Simulation summary

MgCdZn₂S₄ in R3m, No. 160, -3.6% [112̄0] uniaxial strain by SevenNet-l3i5 (machine-learned potential) => energy relative to the unstrained cell 5.736 meV/atom, uniaxial stress, positive in tension -2.299 GPa
ZrTi₂Pt₃Si₃ in P3m1, No. 156, (0001)-plane biaxial strain: +2% by DFT-PBEsol => energy relative to the unstrained cell 13.09 meV/atom, mean in-plane stress, positive in tension 5.934 GPa
BaMgS₂O₈ in R3̄, No. 148, (101̄0)-plane biaxial strain: +1.2% by SevenNet-0+D3(BJ) (machine-learned potential) => energy relative to the unstrained cell 1.157 meV/atom, mean in-plane stress, positive in tension 1.182 GPa
Li₂ThSnSe₄ in P2/m, No. 10, (001) in-plane biaxial strain of -3%, no out-of-plane cell relaxation by DFT-r2SCAN => energy relative to the unstrained cell 13.75 meV/atom, mean in-plane stress, positive in tension -3.128 GPa
NaScBi₂O₆ in R3, No. 146, (0001)-plane biaxial strain: -3% by r²SCAN+D3(BJ) => energy relative to the unstrained cell 17.70 meV/atom, mean in-plane stress, positive in tension -6.838 GPa
Sn₃Si₅GeC₃ in Cm, No. 8, (001)-plane biaxial strain: +1.5% by DFT-PBEsol => energy relative to the unstrained cell 5.889 meV/atom, mean in-plane stress, positive in tension 3.380 GPa
Ga₂B₄As₃Sb₃ in P3m1, No. 156, (0001)-plane biaxial strain: -1% by DFT-r2SCAN => energy relative to the unstrained cell 2.747 meV/atom, mean in-plane stress, positive in tension -2.378 GPa
rhombohedral lithium niobate in R3c, No. 161, +1.2% shear, axes [0001] and [11̄00] by DFT-r2SCAN => energy relative to the unstrained cell 0.278 meV/atom, shear stress 0.703 GPa
Fr₂RbH₃ in I4/mmm, No. 139, (100) in-plane biaxial strain of -3%, no out-of-plane cell relaxation by DFT-r2SCAN => energy relative to the unstrained cell 4.798 meV/atom, mean in-plane stress, positive in tension -0.849 GPa
Li2O in Fm-3m, +6.75% shear strain between [001] and [110] by optB88-vdW => energy relative to the unstrained cell 6.743 meV/atom, shear stress 3.871 GPa
ordered Ga₀.₅Al₀.₅P in P3m1, No. 156, +3% strain along the [112̄0] axis, no transverse cell relaxation by DFT (LDA) => energy relative to the unstrained cell 8.617 meV/atom, uniaxial stress, positive in tension 4.559 GPa
MgSnP2O8 in C2/m, -1% biaxial strain in the (100) plane by SevenNet-0 (machine-learned potential) => energy relative to the unstrained cell 1.359 meV/atom, mean in-plane stress, positive in tension -1.864 GPa
ordered Ga₀.₅Al₀.₅N in R3̄m, No. 166, +0.8% [112̄0] uniaxial strain by DFT-PBEsol => energy relative to the unstrained cell 0.758 meV/atom, uniaxial stress, positive in tension 3.559 GPa
Na₄H₂O₂BrCl in Pm, No. 6, -1% [010] uniaxial strain by DFT (LDA) => energy relative to the unstrained cell 0.312 meV/atom, uniaxial stress, positive in tension -0.685 GPa
ordered Hf₀.₅Ti₀.₅Au in P4mm, No. 99, (001)-plane biaxial strain: -1.5% by PET-MAD-S 1.6 (machine-learned potential) => energy relative to the unstrained cell 4.218 meV/atom, mean in-plane stress, positive in tension -2.457 GPa
ordered In₀.₂₅Al₀.₇₅N in Pm, No. 6, (010)-plane biaxial strain: +2% by PET-OMAD-S (machine-learned potential) => energy relative to the unstrained cell 9.816 meV/atom, mean in-plane stress, positive in tension 6.739 GPa
chalcopyrite copper gallium diselenide, (110)-plane biaxial strain: +2.25% by DFT-r2SCAN => energy relative to the unstrained cell 8.926 meV/atom, mean in-plane stress, positive in tension 2.852 GPa
Mo3SSe4Te in Cm, -1.2% biaxial strain in the (100) plane by r²SCAN+D3(BJ) => energy relative to the unstrained cell 2.242 meV/atom, mean in-plane stress, positive in tension -1.476 GPa
CdIn₂SnO₆ in R3, No. 146, -1.5% [11̄00] uniaxial strain by DFT-PBEsol => energy relative to the unstrained cell 1.536 meV/atom, uniaxial stress, positive in tension -2.541 GPa
γ-InSe in R3m, +3% shear strain between [1-100] and [0001] by PET-OMAD-S+D3(BJ) (machine-learned potential) => energy relative to the unstrained cell 1.202 meV/atom, shear stress 0.497 GPa
Mg₂H₂O₃ in P3̄m1, No. 164, -3% [112̄0] uniaxial strain by PET-OMAD-S+D3(BJ) (machine-learned potential) => energy relative to the unstrained cell 4.821 meV/atom, uniaxial stress, positive in tension -6.426 GPa
palmierite-type Ba3Nb2O8 in R-3m, -3% biaxial strain in the (10-10) plane, other dimensions held by DFT-r2SCAN => energy relative to the unstrained cell 21.92 meV/atom, mean in-plane stress, positive in tension -7.265 GPa
wurtzite cadmium telluride in P6₃mc, No. 186, (112̄0) in-plane biaxial strain of +1.5%, no out-of-plane cell relaxation by DFT-r2SCAN => energy relative to the unstrained cell 3.749 meV/atom, mean in-plane stress, positive in tension 1.292 GPa
SC16 GaAs in Pa-3, +0.75% biaxial strain in the (111) plane by bond-order (force field) => energy relative to the unstrained cell -4.922 meV/atom, mean in-plane stress, positive in tension -0.016 GPa